Computed values

hexagonal CeFeCoNi3 (P-6m2) by r²SCAN -> max. atomic moment 2.84 μB, μ0M 0.62 T, absolute value of the spin polarization at EF 72 %
ScCo (Pm-3m) by r²SCAN -> max. atomic moment 1.18 μB, μ0M 0.00 T, absolute value of the spin polarization at EF 0.00 %
GdMnNiCu3 (Amm2) by r²SCAN -> max. atomic moment 7.21 μB, μ0M 0.47 T, absolute value of the spin polarization at EF 11 %, energy by which FM order is favored over the best competing order -116 meV per magnetic atom
Ni2Be (I4/mmm) by r²SCAN (remark: the magnetic order is undecided) -> max. atomic moment 0.19 μB, μ0M 0.00 T, absolute value of the spin polarization at EF 0.00 %, energy by which FM order is favored over the best competing order -1 meV per magnetic atom
trigonal CoSc2Ta3O6F12 (P-3) by r²SCAN+rVV10 (remark: the magnetic order is undecided) -> max. atomic moment 3.15 μB, μ0M 0.14 T
Cu2PdO3 (Cccm) by r²SCAN+U -> max. atomic moment 0.63 μB, μ0M 0.00 T, energy by which FM order is favored over the best competing order -33.6 meV per magnetic atom
orthorhombic LiSrFeAs2 (Cccm) by r²SCAN -> max. atomic moment 3.06 μB, μ0M 0.00 T, absolute value of the spin polarization at EF 0.00 %, energy by which FM order is favored over the best competing order -206.9 meV per magnetic atom
orthorhombic TiRuAl2Si2 (F222) by r²SCAN (remark: the magnetic order is undecided) -> max. atomic moment 0.26 μB, μ0M 0.08 T, absolute value of the spin polarization at EF 30 %, energy by which FM order is favored over the best competing order 2 meV per magnetic atom